formula  symmetry  case  theory  remark  principal ¹⁹⁷Au hyperfine value (smallest in size) [MHz]  principal ¹⁹⁷Au hyperfine value (middle in size) [MHz]  principal ¹⁹⁷Au hyperfine value (largest in size) [MHz]  core-polarization part of the isotropic ¹⁹⁷Au hyperfine coupling [MHz]
diamond-cubic Ge  Fd-3m  Au on Ge's site, at the measured lattice, charge -2, spin 1/2, about Cs symmetry, nucleus: Au with 4 Ge at 2.42 to 2.45 Å, part of the defect, 2.45 Å from the atom with the most spin  HSE06  transition-metal guests' couplings missed their lab check; sensitive to the k-mesh; rough, as it's sensitive to the k-mesh; the orbital term is left out, and may be large  5.96  -36.5  -41.0  -8.59